Simulation summary

crystal  symmetry  functional  remark  mixing enthalpy with respect to I4/mmm Cs2K2OI2 and I4/mmm Cs2Na2OI2 [meV per atom]
Cs2KNaOI2  Immm, No. 71  MACE-MPA-0 (machine-learned potential)  doubtful: the cell and its end members may not have kept one structure  1.148